Calculated properties

- monoclinic ZrO2 [P21/c], Ni on Zr's site, charge +2, spin 1, about C1 symmetry, nucleus: Ni with 6 O at 1.84 to 2.00 Å, part of the defect, 1.92 Å from the atom with the most spin: DD-PBE0 on HSE06 geometries (remark: not checked against measurements; a lower, rearranged state exists) nuclear quadrupole coupling constant e²qQ/h of ⁶¹Ni 12.5 MHz